Computed values

compound  space group  theory  calculated direct band gap [eV]
C9H8ClNO3  P-1, #2  GW (G0W0@r²SCAN)  5.830